First-principles data

crystal; system; functional; remark; result
H-passivated Si(100)-2×1 with each dimer atom bonded to one H; reaction Si-H* + Hf(MeCp)2Me(OMe) → Si-Me* + HfH(MeCp)2(OMe) (Hf(MeCp)2Me(OMe) = methoxo(methyl)bis(methylcyclopentadienyl)hafnium), surface cell area 1.18 nm², p = 10 Pa; transition-state theory on ωB97M-V//r2SCAN+rVV10; "r2SCAN+rVV10 missed its lab check on sticking probabilities; with estimated vibrations"; log10 of the surface reaction rate constant relative to the adsorbed state, k in s⁻¹, T = 250 °C -2.2
amorphous Si₃N₄ with 4.3 NH₂ and 4.3 NH per 100 Å² of surface; reaction N-H* + PH2(tBu) → N-PH2* + isobutane (PH2(tBu) = (tert-butyl)phosphine), surface cell area 1.16 nm², p = 10 Pa; transition-state theory on HSE06-D3(BJ)//r2SCAN+rVV10; "r2SCAN+rVV10 missed its lab check on sticking probabilities; its edge-sharing tetrahedra may be unusually reactive; one patch of a glass that a learned potential made; the slab has a lower form; with estimated vibrations"; log10 of the surface reaction rate constant relative to the adsorbed state, k in s⁻¹, T = 250 °C -15.4
amorphous SiO2 with 4.1 OH per nm²; "reaction O-H* + MoCl5 → O-MoCl4* + HCl at a full inhibitor layer of phenylphosphonic acid (bound by PhPO3H2 + OH* → PC6H6O3* + H2O; 3.4 per nm²), less one molecule per cell,, 1.45 nm² cell, gas at 10 Pa"; transition-state theory on optB88-vdW//r2SCAN+rVV10; "not checked against measurements; from a constrained structure, not a true saddle; one patch of a glass that a learned potential made; the slab has a lower form; with estimated vibrations"; log10 of the surface reaction rate constant relative to the adsorbed state, k in s⁻¹, T = 400 °C -4.4
amorphous HfO2 with 6.7 OH per nm²; "reaction O-[C3H9Si]* + Hf(NMe2)4 → O-Hf(NMe2)3* + [C3H9Si]NMe2 (Hf(NMe2)4 = tetrakis(dimethylamido)hafnium) at a full inhibitor layer of chlorotrimethylsilane (bound by SiMe3Cl + H* → SiC3H9* + HCl; 2.5 per nm²), 1.19 nm² cell, gas at 10 Pa"; transition-state theory on optB88-vdW//r2SCAN+rVV10; "not checked against measurements; an unconfirmed saddle; one patch of a glass that a learned potential made; other bonds change too; with estimated vibrations"; log10 of the surface reaction rate constant relative to the adsorbed state, k in s⁻¹, T = 250 °C -10.9
amorphous Al2O3 with 7.2 OH per nm²; "reaction Mo(CO)6 → Mo(CO)5* + CO at a full inhibitor layer of aniline (bound by aniline + OH* → C6H6N* + H2O; 4.5 per nm²), 1.11 nm² cell, gas at 10 Pa"; transition-state theory on HSE06-D3(BJ)//r2SCAN+rVV10; "not checked against measurements; from a constrained structure, not a true saddle; one patch of a glass that a learned potential made; the slab has a lower form; with estimated vibrations"; log10 of the surface reaction rate constant relative to the adsorbed state, k in s⁻¹, T = 250 °C -64.3
clean Cu(111); "reaction [C4H9S]* + CoCp2 → C5H5* + [C4H9S]Co(C5H5) (CoCp2 = bis(cyclopentadienyl)cobalt) at a full inhibitor layer of butanethiol (bound by BuSH → C4H9S* + ½ H2; 6.1 per nm²), less one molecule per cell,, surface cell area 1.48 nm², p = 10 Pa"; transition-state theory on rev-vdW-DF2//r2SCAN+rVV10; "not checked against measurements; a lower path may exist; an inhibitor lifts off the surface, over an unknown barrier; an unconfirmed saddle; with estimated vibrations"; log10 of the surface reaction rate constant relative to the adsorbed state, k in s⁻¹, T = 250 °C -14.6
clean W(110); "reaction [C5H7O2]* + MoCp2H2 → H* + [C5H7O2]MoH(C5H5)2* (MoCp2H2 = bis(cyclopentadienyl)dihydridomolybdenum) at a full inhibitor layer of acetylacetone (enol) (bound by Hacac → C5H7O2* + ½ H2; 2.7 per nm²), surface cell area 1.48 nm², p = 10 Pa"; transition-state theory on optB88-vdW//r2SCAN+rVV10; "not checked against measurements; from a constrained structure, not a true saddle; with estimated vibrations"; log10 of the surface reaction rate constant relative to the adsorbed state, k in s⁻¹, T = 250 °C -40.1
bare TiN(100); "reaction [C5H7O2]* + RuCp2 → C5H5* + [C5H7O2]Ru(C5H5)* (RuCp2 = bis(cyclopentadienyl)ruthenium) at a full inhibitor layer of acetylacetone (enol) (bound by Hacac → C5H7O2* + ½ H2; 3.4 per nm²), 1.78 nm² cell, gas at 10 Pa"; transition-state theory on rev-vdW-DF2//r2SCAN+rVV10; "not checked against measurements; from a constrained structure, not a true saddle; with estimated vibrations"; log10 of the surface reaction rate constant relative to the adsorbed state, k in s⁻¹, T = 250 °C -45.7